DFT results

1. Cs2Pb2I4ClBr (Amm2): r2SCAN+SOC (remark: doubtful: the cell and its end members may not have kept one structure) ΔE_mix vs. Amm2 Cs2Pb2Cl5Br and Amm2 Cs2Pb2I5Br 6.500 meV per atom